First-principles data

crystal	symmetry	system	functional	remark	result
gaseous AlMe(nBu)⁺	-	singlet, cation of: butyl(methyl)aluminium	ωB97X-D3(BJ)	-	shortest distance from the central aluminum atom to a ligand carbon atom 1.909 Å; center-to-ligand d_max(Al–C) 1.917 Å; θ(C–Al–C) 161 °
(0001)-oriented β-Si3N4 with 6.0 NH2 and 6.0 NH surface species per nm²	-	band of the rock of NH2 bonded to Hf and Si (one mode per cell) at the reacting site after the step N-HfCl3* + NH3 → N-HfCl2(NH2)* + HCl (earlier: HfCl4 binds at N-H and loses Cl as HCl), 1.5 nm² surface cell	r²SCAN+rVV10	the product may have lower forms; less sure, as it couples to atoms that were held	proportion of the band due to the named motion 28 %
rhombohedral BaTiO3	R3m	Cu on Ba's site	r²SCAN with HSE06 band edges	this method missed its lab check	highest stable charge q 1 e; lowest charge state that is stable -1 e
the 180° domain wall on (11-20) in wurtzite CdS	-	the armchair inversion boundary	PBEsol	not checked against measurements	domain wall formation energy per unit area 120.7 mJ/m²; activation energy per unit area for moving the entire domain wall one step 101.9 mJ/m²; domain-to-domain polarization change, ΔP 106.8 μC/cm2
HfZrO4	Pc	In migration by the interstitial mechanism, an ordered alloy, path: the lowest for long-range travel along one line, charge +1	PBEsol	a rival form or path lies close; not checked against measurements	migration volume ΔVm = ∂Em/∂P 4.9 Å3; dE_m/dε for in-plane biaxial strain, (001) plane (ε > 0 in tension) -190 meV/%; strain sensitivity of the diffusion (migration) barrier, ∂Em/∂ε, uniaxial stress along [100], tension positive -150 meV/%
gas-phase dissociative ionization e⁻ + GeH2Ph → GeHPh + H⁺ + 2 e⁻	-	-	r²SCAN-D4//ωB97X-D3(BJ)	not checked against measurements	thermodynamic threshold (T = 0 K) 16.05 eV
RuAl(110)/Ti(0001) coincidence interface containing interstitial oxygen	-	energetically most stable site, one solute per 1.26 nm², matched 10:18 in surface cells, 5.3° rotated, Ti at -2.2% and -4.2% strain	r2SCAN	an idealized interface, with no sites tried inside the Ti; a lower, rearranged form isn't counted	solute-to-nearest-Ti distance for the O solute 1.92 Å; Voronoi volume of the O solute 10.2 Å3
AlCl2F(ads) → AlCl2(ads) + F(ads) on Al-terminated Al3Ti(110)	-	-	harmonic transition-state theory on RPBE//rev-vdW-DF2	-	log10 kf(200 °C) in s⁻¹ 7.5; log10 kf(300 °C) in s⁻¹ 8.5; log10 kf(400 °C) in s⁻¹ 9.2; log10 of the backward rate constant in site⁻¹ s⁻¹ at 300 °C and unit coverages 11.3; log10 of the reactive sticking probability at 300 °C 0.0
monoclinic HfO2	P21/c	Al on Hf's site, charge 0, spin 1/2, about C1 symmetry	r²SCAN on HSE06 geometries	a lower, rearranged state exists	summed spin population Σρ(Al) -0.01 electrons; summed spin population Σρ(Hf) -0.03 electrons; summed spin population Σρ(O) 1.04 electrons
neutral He atom interacting with a neutral Xe atom in vacuum	-	lowest electronic state found, relative to the separated-atom limit	scalar-relativistic r²SCAN	this method missed its lab check on noble gases' repulsion below 80 eV	interaction potential at an internuclear distance of 0.35 Å 659.9 eV; interaction potential at an internuclear distance of 0.4 Å 479.6 eV; interaction potential at an internuclear distance of 0.45 Å 360.7 eV; interaction potential at an internuclear distance of 0.5 Å 277.9 eV; interaction potential at an internuclear distance of 0.6 Å 171.0 eV; interaction potential at an internuclear distance of 0.7 Å 108.0 eV
the aqueous half-reaction [SbCl2(OH)4]⁻ + 2 H⁺ + 2 e⁻ ⇌ [SbCl2(OH)2]⁻ + 2 H2O	-	-	ωB97M-V/SMD//B3LYP-D4 with no outer waters	this method missed its lab check; the method's mean absolute error on like measurements is 0.49 V	standard reduction potential E° versus the standard hydrogen electrode 0.76 V
gas-phase dissociative electron attachment e⁻ + ZrCp(OH) → ZrCp + OH⁻	-	-	CCSD(T)//ωB97X-D3(BJ)	not checked against measurements; a ground state's spin is unsure	thermodynamic threshold (T = 0 K) 4.02 eV
amorphous In-Zn oxide (In:Zn = 1:5)	-	In atom (neighbours O at 2.06, 2.13, 2.18, 2.18 and 2.19 Å; nearest metal Zn at 2.94 Å; 4.95 Å from the defect) at an O vacancy (charge +1; the missing O was bonded to 1 In and 3 Zn; nearest metals Zn at 1.3 Å, Zn at 1.7 Å, Zn at 2.3 Å, In at 2.6 Å and Zn at 3.3 Å)	HSE06 on r²SCAN geometries	not checked against measurements; a learned potential made the glass; it may ionize in a larger cell; this method's Ga and In couplings were 30 to 70% too small in two measured radicals; the isotropic part lacks core polarization; this form is never the stable one in HSE06	isotropic hyperfine constant A_iso of ¹¹⁵In 87.0 MHz; smallest-magnitude eigenvalue of the In-115 hyperfine matrix 85.0 MHz; ¹¹⁵In A-tensor principal value (middle by absolute value) 85.0 MHz; ¹¹⁵In HFCC (largest-magnitude principal component) 93.0 MHz
hexagonal La2O3	P-3m1, no. 164	substitutional germanium impurity at the lanthanum site, ground-state configuration in each charge state	DD-r²SCAN	not checked against measurements	relaxation volume ΔV_rel of the -1 charge state, Fermi energy at the valence band edge 4.3 Å3; relaxation volume ΔV_rel of the -1 charge state, Fermi energy at the conduction band edge 3.8 Å3; biaxial strain coefficient of the formation energy ((001) plane, tensile strain positive) in charge state -1, Fermi energy at the valence-band maximum -16 meV/%; minimum ∂E_form/∂ε over orientations, uniaxial tension along [100] with lateral relaxation, charge state -1, Fermi level at Ev -10 meV/%; maximum strain derivative of the defect formation energy over orientations, uniaxial tension along [100], charge state -1, Fermi level at the VBM 0 meV/%
Cu_i in amorphous La2Si2O7	-	charge q = 0, average of all cells	PBEsol on r²SCAN geometries	not checked against measurements; a learned potential made the glass; charge or spin leaves the guest in some cells	effective migration barrier over 10 Å, measured from the lowest site 1.46 eV
elementary step CHCHCHCHC* + * → CCHCHCHC* + H* on Ir(111)	-	-	harmonic transition-state theory on r²SCAN+rVV10//rev-vdW-DF2	the same calculation in rev-vdW-DF2 missed its lab check on barriers	log10 kf(200 °C) in s⁻¹ 9.4; log10 kf(300 °C) in s⁻¹ 10.2; log10 kf(400 °C) in s⁻¹ 10.7; log10 of the backward rate constant in site⁻¹ s⁻¹ at 300 °C and unit coverages 6.1
bixbyite In2O3	Ia-3	Cl on O's site, charge +1	r2SCAN	such values missed their lab check, which had only other elements	initial-state In 3d core-level binding energy shift relative to the pristine crystal for an atom 2.4 Å from the defect center 0.71 eV; In 3d ΔBE (initial state, defective minus perfect crystal, 2-atom average at 2.5 Å from the defect center) 0.76 eV; initial-state In 3d core-level binding energy shift relative to the pristine crystal for an atom 2.6 Å from the defect center 0.77 eV
BAs	F-43m, no. 216	(111) lamella of four hexagonal-stacked layers, interface pair recurring every 53 Å	HSE06 on r²SCAN geometries	not checked against measurements; a shift away from the gap comes only from the repetition	calculated band gap reduction 0.072 eV; ΔEv relative to the perfect crystal 0.108 eV; conduction band minimum relative to that of the pristine bulk 0.036 eV
amorphous indium gallium zinc oxide with an atomic ratio of In:Ga:Zn = 2:2:1	-	O atom (bonded to 2 Ga and 1 Zn; 2.77 Å from the defect) at interstitial H (charge -1; as H on metal; nearest metals Ga at 1.6 Å, In at 1.9 Å, Ga at 2.7 Å, Zn at 3.1 Å and Ga at 3.2 Å)	r2SCAN	not checked against measurements; a learned potential made the glass; usually not the lowest form at this charge; without the cell's charged background, about 0.2 eV higher per unit of positive charge; with the core hole its sign may differ	initial-state O 1s core-level shift (CLS) from the mean O binding energy in the defect-free film -0.34 eV; initial-state oxygen 1s core-electron binding energy minus that of the same atom without the defect -0.07 eV
the gas-phase dissociative electron attachment e⁻ + Nb(NEt2)2 → Nb(NEt2)⁻ + NEt2	-	-	B2GP-PLYP-D3(BJ)//ωB97X-D3(BJ)	not checked against measurements; spin-contaminated	thermodynamic threshold (T = 0 K) 3.37 eV
one Ne atom on free-standing pristine monolayer 1T-HfS2	-	at the maximum of the minimum-energy path through the sheet	r²SCAN+rVV10	bonds of the sheet break open	harmonic frequency of the adsorbate's highest mode (frozen substrate) 367 1/cm; 2nd highest harmonic wavenumber of the guest with the sheet frozen 228 1/cm; real wavenumber along the path with the sheet held still 142 cm-1
gaseous SeO(OH)2	-	name: dihydroxooxoselenium	ωB97M-V//ωB97X-D3(BJ)	-	cation energy change on optimisation from the neutral molecule's geometry -0.37 eV
clean (110) surface of tungsten	-	reaction Hf(OtBu)4 → Hf(OtBu)3* + OtBu* (Hf(OtBu)4 = tetrakis(tert-butoxo)hafnium) at a full inhibitor layer of acetylacetone (enol) (bound by Hacac → C5H7O2* + ½ H2; 2.7 per nm²), 1.48 nm² periodic slab, gas held at 10 Pa	transition-state theory on r²SCAN+rVV10	not checked against measurements; from a constrained structure, not a true saddle; the final products' energy is unknown; the inhibitors move aside, over an unknown barrier; with estimated vibrations	common logarithm of the net per-site reaction rate in s⁻¹ at 150 °C, competition from other reactions ignored -54.5; common logarithm of the net per-site reaction rate in s⁻¹ at 250 °C, competition from other reactions ignored -45.5; common logarithm of the net per-site reaction rate in s⁻¹ at 350 °C, competition from other reactions ignored -39.3
tungsten carbide (WC)	P-6m2, no. 187	vacancy-mediated nickel diffusion, W-site substitutional–vacancy pair, vacancy also on the W site	PBEsol on r²SCAN geometries	not checked against measurements	solute–vacancy binding energy (positive = attractive) 0.49 eV
an interstitial H2 molecule in amorphous In-Ga-Zn oxide (In:Ga:Zn = 1:3:6)	-	-	HISS	a learned potential made the glass; not checked against measurements	standard deviation σ over sites neighbouring voids of the smallest single-jump energy barrier for H2 to form a metal–hydrogen bond and an OH group in the 0 charge state 0.34 eV; SD of the minimum one-step H2 hopping barrier across sites bordering voids (charge state 0) 0.41 eV
a free-standing (100) film of 6 cation layers cut from body-centred tetragonal (P42/mnm) GaN	-	indexed on a 5.5 × 5.5 × 3.2 Å cell, 2×1 cell, with 2 HF taken up on each face per 35 Å² cell	one-shot HSE06 on r²SCAN+rVV10 orbitals and geometries	not checked against measurements; sensitive to the arrangement of H	ionisation energy minus that of the adsorbate-free film (taken from the bulk valence band edge, mean of both sides) 2.15 eV
C1 (CaF2-type) NiSi2 with Cl substituted on Si sites at the Σ11 (113)[1-10] symmetric tilt grain boundary	-	optimal segregation site, A = 0.72 nm² per solute atom	r2SCAN	-	solute-to-nearest-Si distance for the Cl solute 2.14 Å; solute-to-nearest-Ni distance for the Cl solute 2.30 Å; Bader charge of solute Cl -0.75 e; Voronoi volume of the Cl solute 16.9 Å3
polar orthorhombic (Pca21) HfO2 with Sc on 6.25% of the cation sites and compensating vacancies on 1.56% of the O sites	-	(001) film at +3% biaxial strain, one quasi-random Hf30Sc2O63 cell	r2SCAN	not checked against measurements	mean static dielectric constant at fixed strain 26.4; through-thickness static dielectric constant at fixed strain 27.7; mean high-frequency relative permittivity 4.63; static dielectric constant for E ∥ a (long axis), clamped cell 20.4; κ along b (static, fixed strain) 31.0; clamped static relative permittivity along the polar axis c 27.7
ruthenium at the Σ9 (221)[1-10] symmetric tilt grain boundary in fcc copper	-	0.77 nm² per solute atom	r2SCAN	only its sign was checked against measurements	Rice-Wang embrittlement energy per solute atom, signed negative for embrittlers and positive for cohesion enhancers, solute at its lowest-energy site on either fracture surface 0.05 eV; ΔW_sep (solute at its lowest-energy fracture-surface site) 0.01 J m⁻²
dried a-SiO2 with strained, exposed Si atoms and 1.4 free OH groups per nm²	-	C atom (bonded to 3 H and C) of intact adsorbed BuNH2, surface concentration Γ = 0.69 nm⁻²	HSE06 ΔSCF on r²SCAN+rVV10 geometries	its lab check passed, but had no case like this; one small patch, and a learned potential made the glass; the surface is metastable, as it has a lower form	C 1s BE (vs. E_vac of the adsorbate-free surface, one-point calibration to experiment) 290.41 eV
reaction Ru(chd)(CO)3* → Ru(cyclo[CH2CHCHCHCHCH])(CO)3* + H* on Ru(0001) precovered with 3.8 NH per nm²	-	1.59 nm² cell, chd: 1,3-cyclohexadiene	rev-vdW-DF2	this method missed its lab check on clean surfaces' barriers	energy barrier for the surface reaction from the adsorbed initial state 0.66 eV; transition-state energy referenced to the vapor-phase reactant -2.58 eV; coverage-induced shift of the transition-state energy from its clean-surface value, both relative to the gas phase 0.61 eV
a free-standing (100) film of 6 cation layers cut from θ (C2/m) Al2O3	-	indexed on a 11.8 × 2.9 × 5.6 Å cell, 2×1 cell, with 1 H2O taken up on each face per 33 Å² cell	r²SCAN+rVV10	not checked against measurements	mean bond distance from surface O to its 3 nearest-neighbor cations 1.88 Å; average Bader charge of 3-fold coordinated surface O -1.66 e; mean cation–H2O bond distance for 1-fold coordinated H2O at the surface 2.06 Å; average Bader charge per surface H2O with 1 cation neighbor -0.01 e